{"compound": "Ag2CuClBr2", "space_group": "No. 156", "method": "DFT-PBE", "E_f [eV per atom]": -0.32}
{"compound": "NiAs", "space_group": "No. 36", "method": "DFT-PBE", "remark": "doubtful: it includes the strain energy of another functional's geometry", "E_f [eV per atom]": -0.24, "lab value": "NiAs (hexagonal, P63/mmc): formation enthalpy = -72 kJ/mol (298 K)"}
{"compound": "WMo2N3", "space_group": "No. 187", "method": "MACE-MPA-0 (machine-learned potential)", "E_f [eV per atom]": -0.34}
{"compound": "In3SbTe6", "space_group": "No. 160", "method": "PET-MAD-S 1.6 (machine-learned potential)", "remark": "doubtful: it includes the strain energy of another functional's geometry", "E_f [eV per atom]": -0.32}